Computed values

crystal	space group	theory	optical dielectric constant (real part, 633 nm)	imaginary relative permittivity (2nk) at 633 nm
rhombohedral ordered YSe₀.₅S₀.₅	R3m	r2SCAN meta-GGA	-9.2	13
Sc5MgZn6	Immm	r2SCAN meta-GGA	2.9	16
tetragonal La-Au-Zn compound La₅Au₄Zn	P4/mmm	r2SCAN meta-GGA	-6.5	19
hexagonal magnesium palladium antimonide (Mg₆PdSb₂)	P-62m	r2SCAN meta-GGA	3.3	19
hexagonal yttrium cobalt silicide (YCo₃Si₂)	P6/mmm	r2SCAN meta-GGA	-2.9	14
cubic sodium europium cobalt hydride (NaEuCoH₆)	F-43m	r2SCAN meta-GGA	3.3	0.84
orthorhombic cerium ruthenium boride (CeRuB₂)	Pnma	r2SCAN meta-GGA	7.8	22
tetragonal Pd₂La₃B₂N₃	I4/mmm	r2SCAN meta-GGA	1.6	4.3
monoclinic calcium indium bismuth antimonide (Ca₂InBiSb)	P2₁/m	r²SCAN+rVV10	4.6	8.9
tetragonal Ti-Ru-Al compound TiRu₄Al₃	I4/mmm	r2SCAN meta-GGA	3.6	10
Hf2MoCu	Fm-3m	r2SCAN meta-GGA	-6.5	24
ZrPdZn2	P21/m	r2SCAN meta-GGA	-1.1	20
orthorhombic Nb₃BP	Cmcm	r2SCAN meta-GGA	3.6	22
tetragonal Ta-Nb-Ru compound TaNb₂Ru	P4/mmm	r2SCAN meta-GGA	-10	50
ScPd9Ag2	P4/mmm	r2SCAN meta-GGA	-8.3	18
Sr2Pd2Au15	R-3m	r2SCAN meta-GGA	-8.0	15
tetragonal Mg-Hf-Zr-Cu compound MgHfZrCu	P4mm	r2SCAN meta-GGA	-4.4	26
tetragonal Zr-V-Ni compound Zr₂VNi	P4/mmm	r2SCAN meta-GGA	-1.9	23
Mg4In10Ga	I4/m	r2SCAN meta-GGA	-26	16
orthorhombic Ni₄Sc₃Ge₂Si₂	Immm	r2SCAN meta-GGA	6.8	20
Ba2MgAu3As4	P-4m2	r2SCAN meta-GGA	5.1	12
tetragonal titanium zinc antimonide (TiZnSb)	P4/nmm	r2SCAN meta-GGA	9.9	19
orthorhombic lanthanum gallium silicide (La₂Ga₃Si)	Fmmm	r2SCAN meta-GGA	-4.1	19
Co3Be2Si	P-3m1	r2SCAN meta-GGA	1.8	19
monoclinic SnLa₆As₂Se₃	C2/m	r²SCAN+rVV10	5.0	5.1
HfNi9Si2	P4/mmm	r2SCAN meta-GGA	-9.8	30
HfRh5Zn2	I4/mmm	r2SCAN meta-GGA	-3.0	33
tetragonal Y-Ni-Pt-Ga compound Y₂Ni₃PtGa₄	P-4m2	r2SCAN meta-GGA	-5.0	13
orthorhombic Y₂GeSi₂	Immm	r2SCAN meta-GGA	-0.29	22
monoclinic Pd-Au-Sn compound PdAu₂Sn₄	C2/m	r2SCAN meta-GGA	-16	28
Ca2Mg6Zn	C2/m	r2SCAN meta-GGA	-17	10
HfTi5N4	C2/m	r2SCAN meta-GGA	-2.6	19